| Crystal | Symmetry | Functional | Result |
|---|---|---|---|
| CaP2N4 | Cc | r2SCAN | r.m.s. amplitude of vibration of nitrogen parallel to the a axis at 298 K 0.070 Å; u_rms(N) along b at 298 K 0.078 Å; √⟨u_c²⟩ of N at 298 K 0.072 Å |
| PdS₂O₇ | P2₁/c, monoclinic | r2SCAN | r.m.s. amplitude of vibration of palladium parallel to the a axis at 298 K 0.092 Å; u_rms(Pd) along b at 298 K 0.094 Å; √⟨u_c²⟩ of Pd at 298 K 0.096 Å; r.m.s. amplitude of vibration of sulfur parallel to the a axis at 298 K 0.093 Å; u_rms(S) along b at 298 K 0.090 Å; √⟨u_c²⟩ of S at 298 K 0.094 Å |
| Bi₃(TeO₆)(BO₃) | P6₃, hexagonal | r2SCAN | √⟨u_c²⟩ of Bi at 298 K 0.087 Å; 298 K rms displacement ⟨u_⊥c²⟩^(1/2) of bismuth atoms 0.081 Å; √⟨u_c²⟩ of B at 298 K 0.087 Å; 298 K rms displacement ⟨u_⊥c²⟩^(1/2) of boron atoms 0.081 Å; √⟨u_c²⟩ of Te at 298 K 0.073 Å; 298 K rms displacement ⟨u_⊥c²⟩^(1/2) of tellurium atoms 0.070 Å |
| Mn3VO8 | Cmc21 | r²SCAN+U | r.m.s. amplitude of vibration of oxygen parallel to the a axis at 298 K 0.066 Å; u_rms(O) along b at 298 K 0.066 Å; √⟨u_c²⟩ of O at 298 K 0.071 Å |
| Au₂TeS | Cm, monoclinic | r²SCAN+rVV10 | r.m.s. amplitude of vibration of sulfur parallel to the a axis at 298 K 0.123 Å; u_rms(S) along b at 298 K 0.108 Å; √⟨u_c²⟩ of S at 298 K 0.107 Å |
| Pb₂HgO₂I₂ | C2/m, monoclinic | r²SCAN+rVV10 | √⟨u_c²⟩ of Pb at 298 K 0.115 Å; √⟨u_c²⟩ of Hg at 298 K 0.123 Å |
| Fe(N₂H₅)₂(SO₄)₂ | P1̄, triclinic | r²SCAN+U+rVV10 | √⟨u_c²⟩ of O at 298 K 0.129 Å |
| Ba₃TiNb₂O₉ | P3̄m1, trigonal | r²SCAN+U | √⟨u_c²⟩ of Ba at 298 K 0.072 Å; 298 K rms displacement ⟨u_⊥c²⟩^(1/2) of barium atoms 0.073 Å; √⟨u_c²⟩ of Ti at 298 K 0.059 Å; 298 K rms displacement ⟨u_⊥c²⟩^(1/2) of titanium atoms 0.059 Å; √⟨u_c²⟩ of Nb at 298 K 0.051 Å; 298 K rms displacement ⟨u_⊥c²⟩^(1/2) of niobium atoms 0.053 Å |
| Cu₂AuInS₄ | I4̄2m, tetragonal | r2SCAN | √⟨u_c²⟩ of S at 298 K 0.118 Å; 298 K rms displacement ⟨u_⊥c²⟩^(1/2) of sulfur atoms 0.117 Å |
| ZnScInF6 | P312 | r2SCAN | √⟨u_c²⟩ of F at 298 K 0.186 Å; 298 K rms displacement ⟨u_⊥c²⟩^(1/2) of fluorine atoms 0.162 Å |
| ScP3O9 | Cc | r2SCAN | r.m.s. amplitude of vibration of scandium parallel to the a axis at 298 K 0.074 Å; u_rms(Sc) along b at 298 K 0.080 Å; √⟨u_c²⟩ of Sc at 298 K 0.077 Å; r.m.s. amplitude of vibration of phosphorus parallel to the a axis at 298 K 0.077 Å; u_rms(P) along b at 298 K 0.078 Å; √⟨u_c²⟩ of P at 298 K 0.079 Å |
| Cd₃Te₂Se | Cc, monoclinic | r²SCAN+rVV10 | r.m.s. amplitude of vibration of cadmium parallel to the a axis at 298 K 0.154 Å; u_rms(Cd) along b at 298 K 0.153 Å; √⟨u_c²⟩ of Cd at 298 K 0.155 Å; r.m.s. amplitude of vibration of tellurium parallel to the a axis at 298 K 0.134 Å; u_rms(Te) along b at 298 K 0.133 Å; √⟨u_c²⟩ of Te at 298 K 0.136 Å |
| Ba₂BiInS₅ | Cmc2₁, orthorhombic | r²SCAN+rVV10 | r.m.s. amplitude of vibration of indium parallel to the a axis at 298 K 0.094 Å; u_rms(In) along b at 298 K 0.117 Å; √⟨u_c²⟩ of In at 298 K 0.106 Å; r.m.s. amplitude of vibration of sulfur parallel to the a axis at 298 K 0.102 Å; u_rms(S) along b at 298 K 0.111 Å; √⟨u_c²⟩ of S at 298 K 0.108 Å |
| MgCdTe₂ | Amm2, orthorhombic | r²SCAN+rVV10 | r.m.s. amplitude of vibration of tellurium parallel to the a axis at 298 K 0.139 Å; u_rms(Te) along b at 298 K 0.149 Å; √⟨u_c²⟩ of Te at 298 K 0.153 Å |
| KH₄C₂PO₆ | P2₁, monoclinic | r2SCAN | r.m.s. amplitude of vibration of potassium parallel to the a axis at 298 K 0.153 Å; u_rms(K) along b at 298 K 0.160 Å; √⟨u_c²⟩ of K at 298 K 0.148 Å; r.m.s. amplitude of vibration of hydrogen parallel to the a axis at 298 K 0.199 Å; u_rms(H) along b at 298 K 0.187 Å; √⟨u_c²⟩ of H at 298 K 0.185 Å |
| Sr₂YMnS₅ | Cmc2₁, orthorhombic | r2SCAN | r.m.s. amplitude of vibration of strontium parallel to the a axis at 298 K 0.091 Å; u_rms(Sr) along b at 298 K 0.130 Å; √⟨u_c²⟩ of Sr at 298 K 0.110 Å; r.m.s. amplitude of vibration of yttrium parallel to the a axis at 298 K 0.083 Å; u_rms(Y) along b at 298 K 0.101 Å; √⟨u_c²⟩ of Y at 298 K 0.100 Å |
| Ag₂Ga₂Te₃S | C2, monoclinic | r²SCAN+rVV10 | r.m.s. amplitude of vibration of silver parallel to the a axis at 298 K 0.173 Å; u_rms(Ag) along b at 298 K 0.163 Å; √⟨u_c²⟩ of Ag at 298 K 0.186 Å; r.m.s. amplitude of vibration of gallium parallel to the a axis at 298 K 0.113 Å; u_rms(Ga) along b at 298 K 0.121 Å; √⟨u_c²⟩ of Ga at 298 K 0.121 Å |
| Ba₂MgSnS₅ | Cmc2₁, orthorhombic | r²SCAN+rVV10 | r.m.s. amplitude of vibration of barium parallel to the a axis at 298 K 0.091 Å; u_rms(Ba) along b at 298 K 0.118 Å; √⟨u_c²⟩ of Ba at 298 K 0.104 Å; r.m.s. amplitude of vibration of magnesium parallel to the a axis at 298 K 0.120 Å; u_rms(Mg) along b at 298 K 0.117 Å; √⟨u_c²⟩ of Mg at 298 K 0.120 Å |
| Ag₂HgSiSeS₃ | Cm, monoclinic | r2SCAN | r.m.s. amplitude of vibration of silicon parallel to the a axis at 298 K 0.102 Å; u_rms(Si) along b at 298 K 0.103 Å; √⟨u_c²⟩ of Si at 298 K 0.108 Å; r.m.s. amplitude of vibration of selenium parallel to the a axis at 298 K 0.117 Å; u_rms(Se) along b at 298 K 0.192 Å; √⟨u_c²⟩ of Se at 298 K 0.137 Å |
| NH₄VO(PO₄)·H₂O | P2₁, monoclinic | r²SCAN+U+rVV10 | r.m.s. amplitude of vibration of vanadium parallel to the a axis at 298 K 0.088 Å; u_rms(V) along b at 298 K 0.087 Å; √⟨u_c²⟩ of V at 298 K 0.116 Å; r.m.s. amplitude of vibration of phosphorus parallel to the a axis at 298 K 0.099 Å; u_rms(P) along b at 298 K 0.085 Å; √⟨u_c²⟩ of P at 298 K 0.111 Å |
| AgGaGeS₄ | I4̄, tetragonal | r2SCAN | √⟨u_c²⟩ of S at 298 K 0.119 Å; 298 K rms displacement ⟨u_⊥c²⟩^(1/2) of sulfur atoms 0.107 Å |
| Cu₂CdGeSe₃S | Cm, monoclinic | r2SCAN | r.m.s. amplitude of vibration of germanium parallel to the a axis at 298 K 0.095 Å; u_rms(Ge) along b at 298 K 0.094 Å; √⟨u_c²⟩ of Ge at 298 K 0.092 Å; r.m.s. amplitude of vibration of selenium parallel to the a axis at 298 K 0.106 Å; u_rms(Se) along b at 298 K 0.101 Å; √⟨u_c²⟩ of Se at 298 K 0.106 Å |
| (NH4)2C2O4·H2O | P21212 | r²SCAN+rVV10 | r.m.s. amplitude of vibration of carbon parallel to the a axis at 298 K 0.107 Å; u_rms(C) along b at 298 K 0.122 Å; √⟨u_c²⟩ of C at 298 K 0.141 Å; r.m.s. amplitude of vibration of hydrogen parallel to the a axis at 298 K 0.178 Å; u_rms(H) along b at 298 K 0.180 Å; √⟨u_c²⟩ of H at 298 K 0.191 Å |
| Mg₃ZnO₄ | Cm, monoclinic | r2SCAN | r.m.s. amplitude of vibration of magnesium parallel to the a axis at 298 K 0.080 Å; u_rms(Mg) along b at 298 K 0.074 Å; √⟨u_c²⟩ of Mg at 298 K 0.075 Å; r.m.s. amplitude of vibration of zinc parallel to the a axis at 298 K 0.081 Å; u_rms(Zn) along b at 298 K 0.081 Å; √⟨u_c²⟩ of Zn at 298 K 0.079 Å |
| Cd2FeGeO4 | P1 | r²SCAN+U | r.m.s. amplitude of vibration of germanium parallel to the a axis at 298 K 0.077 Å; u_rms(Ge) along b at 298 K 0.077 Å; √⟨u_c²⟩ of Ge at 298 K 0.076 Å; r.m.s. amplitude of vibration of oxygen parallel to the a axis at 298 K 0.098 Å; u_rms(O) along b at 298 K 0.101 Å; √⟨u_c²⟩ of O at 298 K 0.098 Å |
| C₂H₆KN₄O₄P | Fdd2, orthorhombic | r²SCAN+rVV10 | r.m.s. amplitude of vibration of nitrogen parallel to the a axis at 298 K 0.136 Å; u_rms(N) along b at 298 K 0.111 Å; √⟨u_c²⟩ of N at 298 K 0.156 Å; r.m.s. amplitude of vibration of hydrogen parallel to the a axis at 298 K 0.178 Å; u_rms(H) along b at 298 K 0.153 Å; √⟨u_c²⟩ of H at 298 K 0.200 Å |
| SrAsO₃ | P1, triclinic | r2SCAN | r.m.s. amplitude of vibration of oxygen parallel to the a axis at 298 K 0.148 Å; u_rms(O) along b at 298 K 0.140 Å; √⟨u_c²⟩ of O at 298 K 0.117 Å |
| AgZnAsS3 | Cc | r2SCAN | r.m.s. amplitude of vibration of arsenic parallel to the a axis at 298 K 0.110 Å; u_rms(As) along b at 298 K 0.099 Å; √⟨u_c²⟩ of As at 298 K 0.098 Å; r.m.s. amplitude of vibration of sulfur parallel to the a axis at 298 K 0.103 Å; u_rms(S) along b at 298 K 0.104 Å; √⟨u_c²⟩ of S at 298 K 0.112 Å |
| Ag₂GaBS₄ | I4̄, tetragonal | r2SCAN | √⟨u_c²⟩ of Ag at 298 K 0.158 Å; 298 K rms displacement ⟨u_⊥c²⟩^(1/2) of silver atoms 0.150 Å; √⟨u_c²⟩ of Ga at 298 K 0.096 Å; 298 K rms displacement ⟨u_⊥c²⟩^(1/2) of gallium atoms 0.096 Å; √⟨u_c²⟩ of B at 298 K 0.094 Å; 298 K rms displacement ⟨u_⊥c²⟩^(1/2) of boron atoms 0.092 Å |
| AgBiMo₂O₈ | I4̄, tetragonal | r2SCAN | √⟨u_c²⟩ of Ag at 298 K 0.103 Å; 298 K rms displacement ⟨u_⊥c²⟩^(1/2) of silver atoms 0.115 Å; √⟨u_c²⟩ of Bi at 298 K 0.107 Å; 298 K rms displacement ⟨u_⊥c²⟩^(1/2) of bismuth atoms 0.096 Å; √⟨u_c²⟩ of Mo at 298 K 0.095 Å; 298 K rms displacement ⟨u_⊥c²⟩^(1/2) of molybdenum atoms 0.080 Å |
| PdRuF₆ | R3̄, rhombohedral | r2SCAN | √⟨u_c²⟩ of Pd at 298 K 0.088 Å; 298 K rms displacement ⟨u_⊥c²⟩^(1/2) of palladium atoms 0.095 Å; √⟨u_c²⟩ of Ru at 298 K 0.080 Å; 298 K rms displacement ⟨u_⊥c²⟩^(1/2) of ruthenium atoms 0.088 Å; √⟨u_c²⟩ of F at 298 K 0.126 Å; 298 K rms displacement ⟨u_⊥c²⟩^(1/2) of fluorine atoms 0.119 Å |
| AgZnPS₄ | I4̄, tetragonal | r2SCAN | √⟨u_c²⟩ of Ag at 298 K 0.153 Å; 298 K rms displacement ⟨u_⊥c²⟩^(1/2) of silver atoms 0.156 Å; √⟨u_c²⟩ of Zn at 298 K 0.123 Å; 298 K rms displacement ⟨u_⊥c²⟩^(1/2) of zinc atoms 0.116 Å; √⟨u_c²⟩ of P at 298 K 0.094 Å; 298 K rms displacement ⟨u_⊥c²⟩^(1/2) of phosphorus atoms 0.096 Å |